Computed values

Task: estimate the r2SCAN+rVV10 result for a neutral Ir vacancy defect (13-fold site) in CrIr2 (P-62m, no. 189) (27-atom supercell).
Answer: near-Fermi-level density of states (DOS, window half-width ≈ 0.4 eV) 0.937 states/eV per atom

Q: What does DFT (r2SCAN) give for a neutral Al-on-Mo antisite (site 3 of 3) in NbMo3Al2C2 (P3m1) (32-atom cell)?
A: The near-Fermi-level density of states (DOS, window half-width ≈ 0.4 eV) is 0.496 states/eV per atom.

Q: What does DFT (r2SCAN) give for Sr2Rh3PdGe4 (P-4m2)?
A: The near-Fermi-level density of states (DOS, window half-width ≈ 0.4 eV) is 0.592 states/eV per atom.

Q: What does DFT (r2SCAN) give for a Ti substitutional on In (11-fold site) in Ni2In3 (P-3m1, no. 164) (on 1 of 18 sublattice sites)?
A: The near-Fermi-level density of states (DOS, window half-width ≈ 0.4 eV) is 0.361 states/eV per atom.

Q: What does r2SCAN+SOC give for WRu2Ni (P4/mmm, no. 123)?
A: The near-Fermi-level density of states (DOS, window half-width ≈ 0.4 eV) is 0.643 states/eV per atom.

Q: What does DFT (PBEsol) give for N substituting for O (next to 2 Mg and 2 V) in MgV2O4 (Imma) (1 in 16)?
A: The near-Fermi-level density of states (DOS, window half-width ≈ 0.4 eV) is 0.454 states/eV per atom, the degree of spin polarisation around E_F is 75.20 %, the total spin magnetic moment of the cell is 14.95 Bohr magnetons and the largest atomic spin magnetic moment is 1.732 Bohr magnetons.

Q: What does DFT (PBEsol) give for Na2MoF6 (P-31m, no. 162)?
A: The near-Fermi-level density of states (DOS, window half-width ≈ 0.4 eV) is 0.463 states/eV per atom, the degree of spin polarisation around E_F is 100 % and the largest atomic spin magnetic moment is 1.658 Bohr magnetons.

Task: estimate the DFT (r2SCAN) result for a neutral P vacancy defect (site 1 of 2) in ZrP (R3m, no. 160) (28-atom supercell).
Answer: near-Fermi-level density of states (DOS, window half-width ≈ 0.4 eV) 0.375 states/eV per atom

Task: estimate the DFT (PBEsol) result for a neutral Al vacancy defect (8-fold site) in Rh5NiAl4 (P4/mmm, no. 123) (40-atom supercell).
Answer: near-Fermi-level density of states (DOS, window half-width ≈ 0.4 eV) 0.603 states/eV per atom, degree of spin polarisation around E_F -34.85 % and largest atomic spin magnetic moment 0.886 Bohr magnetons

Q: What does DFT (PBEsol) give for a Sn substitutional on Al in Pt2CuAl (I4/mmm, no. 139) (on 1 of 8 sublattice sites)?
A: The near-Fermi-level density of states (DOS, window half-width ≈ 0.4 eV) is 0.255 states/eV per atom.

Task: estimate the DFT (PBEsol) result for a Sn substitutional on Al (site 3 of 5) in Ba2Al7Ge (P-4m2, no. 115) (on 1 of 28 sublattice sites).
Answer: near-Fermi-level density of states (DOS, window half-width ≈ 0.4 eV) 0.296 states/eV per atom

Q: What does hybrid DFT (HSE06) give for a neutral In vacancy defect (next to 4 In, 7 Mg and 1 Zn) in ordered Mg0.8Zn0.2In (P-1, no. 2) (30-atom supercell)?
A: The near-Fermi-level density of states (DOS, window half-width ≈ 0.4 eV) is 0.342 states/eV per atom.